SnGeO4 in Cmmm, no. 65 by DFT-r2SCAN -> B_0 230 GPa
Fe2Ir2Co2GaSi in P-4m2, no. 115 by DFT-PBEsol -> B_0 236 GPa
Ba2PtNiSb2 in P-6m2 by MACE-MPA-0 (machine-learned potential) -> B_0 50 GPa
Cs2SrClI3 in Immm, no. 71 by DFT-r2SCAN -> B_0 13 GPa
Co5Ni6Al in Immm, no. 71 by DFT-r2SCAN -> B_0 207 GPa
SrAuGe3 in I4mm, no. 107 by DFT-r2SCAN -> B_0 74 GPa
Pd in Fm-3m by GFN1-xTB (tight binding) -> B_0 150 GPa [experiment: bulk modulus 180.8 GPa (300 K)]
Fe9Co2Pt in P4/mmm, no. 123 by DFT-r2SCAN -> B_0 194 GPa